DFT results

At the r2SCAN level, Zn₂Ag₉Mg (space group P4/mmm) shows an average imaginary part of the interband relative permittivity (800–2500 nm) of 12.
At the r2SCAN level, BaSb2Xe5F22 (space group Fmmm) (remark: elastically unstable) shows an elastic modulus c44 of 8.7 GPa, an elastic modulus c55 of 9.7 GPa and an elastic modulus c66 of -1.6 GPa.
According to r2SCAN, InSr₂Ge (space group P2₁/m) has a strontium 4d density of states at the Fermi energy per eV per strontium atom of 0.43, an indium 5s density of states at the Fermi energy per eV per indium atom of 0.011, an indium 5p density of states at the Fermi energy per eV per indium atom of 0.77, a germanium 4s density of states at the Fermi energy per eV per germanium atom of 0.007 and a germanium 4p density of states at the Fermi energy per eV per germanium atom of 0.26.
According to r2SCAN, Th2U2N7 (space group Fd-3m) has a DOS at the Fermi level (SOC included) of 0.44 per eV per atom.
At the r²SCAN shifted to the HSE06 gap level, Mo₂AlBi₃O₁₂ (space group C2/c) shows a refractive index along the b axis at 589 nm of 2.30, a RI at 589 nm (24° from the c axis) of 2.37 and a n (λ = 589 nm, E at 42° to a) of 2.40.
According to r2SCAN, PdCa₂F₆ (space group P4₂/mnm) has a calcium electric field gradient (V_zz) of 2.49 ×10²¹ V/m², an asymmetry parameter of the electric field gradient at Ca of 0.37, a Ca quadrupolar coupling constant C_Q (absolute value) of 2.45 MHz and a highest ν_NQR(Ca) of 0.518 MHz.
According to r2SCAN, NiYLa₂ (space group Cmcm) has a saturation magnetization of 0.045 T and a DOS spin polarization at E_F of 0.0 %.
At the r2SCAN level, Y2ScMgN (space group P4/mmm) shows a d_NN(Sc–N) of 2.20 Å, a d_NN(Y–N) of 2.48 Å and a d_NN(Y–Mg) of 3.31 Å.
According to r²SCAN+rVV10 shifted to the HSE06 gap, UY₂Cs₃Se₆ (space group C2/m) has a refractive index at 589 nm in a direction 34° from the b axis of 2.10, a n (λ = 589 nm, E at 34° to a) of 2.11 and a refractive index along c* at a wavelength of 589 nm of 2.20.
At the r2SCAN level, LaMnSe3 (space group Pnma) shows a number of electrons in occupied 5d states per La atom of 1.8, a number of electrons in occupied 4f states per La atom of 0.2, a DOS-weighted average of E − E_F over occupied La 4f states of -2.02 eV, a number of electrons in occupied 3d states per Mn atom of 5.3, a DOS-weighted average of E − E_F over occupied Mn 3d states of -3.44 eV and a number of electrons in occupied 4p states per Se atom of 4.6.
At the r2SCAN level, PdRh₃Fe₂ (space group P4/mmm) shows a ΔH_f of -0.13 eV per atom.
At the r2SCAN level, CuPt₂Ni₂ (space group Immm) shows a volume per atom of 12.9 Å³ per atom.
At the r²SCAN+U level, VMgBi₂O₆ (space group P2₁/c) shows a volume per atom of 12.1 Å³ per atom.
According to r²SCAN+rVV10, Bi₂AsSe (space group P2/c) has a d_NN(Bi–As) of 2.79 Å and a d_NN(Bi–Se) of 2.93 Å.
According to r2SCAN, Rh₇Sr₃P₂ (space group R3̄m) has a strontium 4d density of states at the Fermi energy per eV per strontium atom of 0.32, a rhodium 4d density of states at the Fermi energy per eV per rhodium atom of 0.72 and a phosphorus 3p density of states at the Fermi energy per eV per phosphorus atom of 0.36.
According to r2SCAN, CeIrAl4Si2 (space group P4/mmm) (remark: metallic, and in good metals electrons carry most of the heat) has a B/G of 1.73, a speed of longitudinal sound waves of 5.77 km s⁻¹, a transverse acoustic velocity of 3.30 km s⁻¹, a Debye sound velocity v_D of 3.67 km s⁻¹, a Debye temperature θ_D of 417 K and a minimum lattice thermal conductivity of 1.0 W m-1 K-1.
At the r2SCAN level, RbH₃S₂O₈ (space group P2₁/c) shows a volume per atom of 12.9 Å³ per atom.
At the r2SCAN level, ZrTa4Nb (space group P-3m1) shows a position of the reflectivity dip of 530 nm and a reflectivity at the bottom of the spectral dip of 35 %.
According to r2SCAN, Mg₂KCs₂H₇ (space group I4/mmm) has a cesium electric field gradient (V_zz) of 3.66 ×10²¹ V/m², an asymmetry parameter of the electric field gradient at Cs of 0.00, a Cs quadrupolar coupling constant C_Q (absolute value) of 0.304 MHz, a highest ν_NQR(Cs) of 0.065 MHz, a potassium electric field gradient (V_zz) of -0.065 ×10²¹ V/m² and an asymmetry parameter of the electric field gradient at K of 0.00.
At the r2SCAN level, Ga₂Ir₂Ti (space group Pmmn) shows a N(E_F) of 0.42 per eV per atom.
According to r2SCAN, NbNiIrAl (space group I-4m2) has a site-projected magnetic moment of Nb of 0.19 μB, a site-projected magnetic moment of Ni of 0.67 μB and a site-projected magnetic moment of Ir of 0.13 μB.
At the r2SCAN level, Ir₄Sr₃Si₄ (space group Immm) shows an average Bader volume of Sr of 17.1 Å^3, an average Bader volume of Ir of 26.2 Å^3 and an average Bader volume of Si of 15.4 Å^3.
At the r2SCAN level, Mo5P4 (space group I4/m) shows a bare conduction-electron plasma energy E_p of 3.55 eV, a smallest principal Drude plasma energy ħω_p of 2.44 eV, an energy of the lowest-lying plasmon of 22.82 eV, a solar absorptance of an opaque sample of 47 %, a visible light transmittance of a 10 nm film of 19 % and a width of the hyperbolic frequency range of 0.00 eV.
According to r2SCAN, Pt₂TiHf₃N (space group Immm) has a d_NN(Ti–N) of 2.05 Å, a d_NN(Hf–N) of 2.15 Å and a d_NN(Hf–Pt) of 2.57 Å.
According to r2SCAN, CaMg14Bi (space group Amm2) has an average Bader volume of Ca of 15.6 Å^3, an average Bader volume of Mg of 22.1 Å^3 and an average Bader volume of Bi of 51.2 Å^3.
At the r2SCAN level, Ca₅SrBa₃ (space group P6₃/mcm) shows a ΔH_f of 0.04 eV per atom.
At the r2SCAN level, FeZr₂Ge (space group P2₁/m) shows an elastic modulus c44 of 97.9 GPa, an elastic modulus c55 of 57.0 GPa, an elastic modulus c66 of 90.8 GPa, an elastic modulus c15 of 11.8 GPa, an elastic modulus c25 of -18.3 GPa and an elastic modulus c35 of 9.9 GPa.
At the r²SCAN+rVV10 shifted to the HSE06 gap level, AlSr₃Sb₃ (space group Pnma) shows a n(0) of 3.11, an optical permittivity ε_opt of 9.70, a refractive index at a wavelength of 589 nm of 3.99, an optical birefringence (λ → ∞) of 0.130, a birefringence (λ = 589 nm) of 0.449 and a direct optical absorption onset E_onset at 1 μm⁻¹ of 1.13 eV.
According to r2SCAN, Au₄HfMg (space group C2/m) has a Hf quadrupolar coupling constant C_Q (absolute value) of 551 MHz and a highest ν_NQR(Hf) of 114 MHz.
According to HSE06, UNa₂O₄ (space group Cmmm) has a calculated bandgap energy of 4.02 eV.
According to r2SCAN, Ir₄Co₅ (space group I4/mmm) has a K_0 of 267 GPa.
According to r²SCAN+rVV10, SnAcLiSe₃ (space group P2₁/m) has a ΔH_f of -1.43 eV per atom.